When *CHC → *C2 + *H over Ru(10-11) is calculated with rev-vdW-DF2 (remark: not checked against measurements), the reaction energy (each species adsorbed separately) is 0.40 eV.

When CH$_3$N(CH$_2$)CH$_2$C(CH$_2$)O(a) → CH$_2$C(CH$_2$)O(a) + CH$_3$NCH$_2$(a) on the copper (111) surface is calculated with RPBE//rev-vdW-DF2 (remark: not checked against measurements), the reaction energy (each species adsorbed separately) is -0.28 eV.